Computed values

We ran PBEsol on HSE06 geometries on Ti on Si's site next to interstitial C in 4H-SiC in P63mc (4H polytype, charge -1, spin 1/2, on the quasi-cubic site of Si, about Cs symmetry) and found that its N↑ − N↓ summed over all C atoms is 0.62 electrons, its N↑ − N↓ summed over all Si atoms is 0.21 electrons and its N↑ − N↓ summed over all Ti atoms is 0.16 electrons.